DFT results

Formula  Space group  Method  Hole eff. mass (b direction) [m0]  c-axis hole mass mh,c [m0]  a-axis hole mass mh,a [m0]
RaOHCl  Pnma  DFT (r2SCAN)  3.3  3.5  5.9